Computed values

Formula & Symmetry & System & Method & Result \\
\hline
rhombohedral Ti3Nb2Ru2 intermetallic & R-3m, no. 166 & (11-20) face & DFT-r2SCAN & E_vac − E_F 4.46 eV \\
GaTi36O18 & P3m1 & - & DFT (LDA) & magnetic moment per atom 0.00 μB per atom \\
monoclinic nickel copper zinc germanide (NiCu10ZnGe4) & P2_1/m, no. 11 & (001) face, no spin & DFT-r2SCAN & surface energy σ 0.98 J m⁻² \\
orthorhombic potassium copper oxide (KCuO) & Ibca, no. 73 & - & DFT-HSE06 & theoretical bandgap energy 3.35 eV \\